AcAuZn [P63/mmc, #194] / DFT-r2SCAN / V_zz(Au): 36.4 ×10²¹ V/m² / EFG asymmetry parameter η at the Au site: 0.00 / size of the Au NMR quadrupolar coupling C_Q: 482 MHz / frequency of the uppermost Au NQR line: 241 MHz
TmPt3 [Pm-3m, #221] / DFT-r2SCAN / V_zz(Pt): -9.06 ×10²¹ V/m² / EFG asymmetry parameter η at the Pt site: 0.00
Pt3AuB [R-3m, #166] / DFT-r2SCAN / V_zz(B): -0.36 ×10²¹ V/m² / size of the B NMR quadrupolar coupling C_Q: 0.353 MHz / frequency of the uppermost B NQR line: 0.176 MHz
Cs4AuBr7 [C2/m, #12] / r2SCAN+rVV10 / V_zz(Au): -26.2 ×10²¹ V/m² / EFG asymmetry parameter η at the Au site: 0.27 / size of the Au NMR quadrupolar coupling C_Q: 347 MHz / frequency of the uppermost Au NQR line: 175 MHz
SrTaNbIr2 [I-4m2] / DFT-r2SCAN / V_zz(Ir): -27.7 ×10²¹ V/m² / EFG asymmetry parameter η at the Ir site: 0.04 / size of the Ir NMR quadrupolar coupling C_Q: 547 MHz / frequency of the uppermost Ir NQR line: 274 MHz
KNaOsCl6 [P312] / r2SCAN+rVV10 / V_zz(Os): -36.2 ×10²¹ V/m² / EFG asymmetry parameter η at the Os site: 0.83 / size of the Os NMR quadrupolar coupling C_Q: 752 MHz / frequency of the uppermost Os NQR line: 417 MHz
V3Cr2Au [P4/mmm] / DFT-r2SCAN / V_zz(Au): -16.2 ×10²¹ V/m² / EFG asymmetry parameter η at the Au site: 0.00
Ba8In2Si [C2/m, #12] / DFT-r2SCAN / V_zz(In): -9.19 ×10²¹ V/m² / EFG asymmetry parameter η at the In site: 0.56 / size of the In NMR quadrupolar coupling C_Q: 172 MHz / frequency of the uppermost In NQR line: 27.8 MHz / V_zz(Si): -1.81 ×10²¹ V/m² / EFG asymmetry parameter η at the Si site: 0.27
BaOsO5 [Imm2, #44] / DFT-r2SCAN / V_zz(Os): 55.9 ×10²¹ V/m² / EFG asymmetry parameter η at the Os site: 0.05
CrNi2Ir2 [Immm, #71] / DFT-r2SCAN / V_zz(Ir): -7.42 ×10²¹ V/m² / EFG asymmetry parameter η at the Ir site: 0.55 / size of the Ir NMR quadrupolar coupling C_Q: 146 MHz / frequency of the uppermost Ir NQR line: 76.7 MHz
Mg2AuZn6 [C2/m, #12] / DFT-r2SCAN / V_zz(Au): 23.5 ×10²¹ V/m² / EFG asymmetry parameter η at the Au site: 0.27
Ca3Ag3Au2 [P-62m, #189] / DFT-r2SCAN / V_zz(Au): 21.6 ×10²¹ V/m² / EFG asymmetry parameter η at the Au site: 0.00 / size of the Au NMR quadrupolar coupling C_Q: 286 MHz / frequency of the uppermost Au NQR line: 143 MHz